{"formula": "GeRuTi", "sg": "Ima2", "xc": "DFT-r2SCAN", "nearest neighbours (Ru–Ge) [Å]": 2.44, "nearest neighbours (Ti–Ge) [Å]": 2.63}
{"formula": "BaCu6Ge2S8", "sg": "Pbcm", "xc": "DFT-r2SCAN", "nearest neighbours (Ge–S) [Å]": 2.21, "nearest neighbours (Cu–S) [Å]": 2.27, "nearest neighbours (Ba–S) [Å]": 3.05}
{"formula": "CdF₆Fr₂K", "sg": "Fm-3m", "xc": "DFT-r2SCAN", "nearest neighbours (Cd–F) [Å]": 2.14, "nearest neighbours (K–F) [Å]": 2.55, "nearest neighbours (Fr–F) [Å]": 3.32}
{"formula": "AuNb₄P₂S₂₀", "sg": "C2/c", "xc": "r2SCAN+rVV10", "nearest neighbours (P–S) [Å]": 2.02, "nearest neighbours (S–S) [Å]": 2.03, "nearest neighbours (Au–S) [Å]": 2.31, "nearest neighbours (Nb–S) [Å]": 2.47}
{"formula": "P₂Pd₇Sc", "sg": "I4/mmm", "xc": "DFT-r2SCAN", "nearest neighbours (Pd–P) [Å]": 2.39, "nearest neighbours (Sc–Pd) [Å]": 2.81}
{"formula": "GaNb₈", "sg": "Fmmm", "xc": "DFT-r2SCAN", "nearest neighbours (Nb–Nb) [Å]": 2.79, "nearest neighbours (Nb–Ga) [Å]": 2.84}
{"formula": "I₆PbTc", "sg": "C2/m", "xc": "r2SCAN+rVV10", "nearest neighbours (Tc–I) [Å]": 2.73, "nearest neighbours (Pb–I) [Å]": 3.21}
{"formula": "Cl₂F₆OsRb", "sg": "Pmmn", "xc": "r2SCAN+rVV10", "nearest neighbours (Os–F) [Å]": 1.86, "nearest neighbours (Cl–Cl) [Å]": 2.00, "nearest neighbours (Rb–F) [Å]": 2.68}
{"formula": "CSc₃Se₂", "sg": "C2/m", "xc": "DFT-r2SCAN", "nearest neighbours (Sc–C) [Å]": 2.37, "nearest neighbours (Sc–Se) [Å]": 2.62}
{"formula": "La2Mg4PdAg", "sg": "Amm2", "xc": "DFT-r2SCAN", "nearest neighbours (Mg–Pd) [Å]": 2.81, "nearest neighbours (Mg–Ag) [Å]": 2.86, "nearest neighbours (La–Pd) [Å]": 2.94, "nearest neighbours (La–Ag) [Å]": 3.03}
{"formula": "La₂PuS₆Tl₃", "sg": "C2/m", "xc": "r2SCAN+rVV10", "nearest neighbours (Pu–S) [Å]": 2.81, "nearest neighbours (La–S) [Å]": 2.89, "nearest neighbours (Tl–S) [Å]": 3.23}
{"formula": "Br₂F₂U", "sg": "C2/m", "xc": "r2SCAN+rVV10", "nearest neighbours (U–F) [Å]": 2.26, "nearest neighbours (U–Br) [Å]": 2.66}